Simulation summary

We ran DFT (r2SCAN) on a (001) slab of tetragonal Er5Pd2Cu2 (I4/mmm) and found that its vacuum work function is 3.5 eV.

We ran HSEsol on trigonal Ba17HgSb6(BO3)6 (P31m) and found that its enthalpy of formation is -2.4 eV per atom.

We ran DFT (r2SCAN) on trigonal ZrTi2N3 (P3112) and found that its D_calc is 6.08 g cm⁻³, its energy relative to the most stable decomposition products is 62 meV/atom, its cohesive energy of the solid is 6.79 eV per atom and its electronic density of states at the Fermi level N(EF) is 0.41 per eV per atom.

We ran a fit to the RPA's screening (on r2SCAN's bands) on Sc2TeSe2 (R-3m) and found that its screening parameter μ is 1.23 Å⁻¹.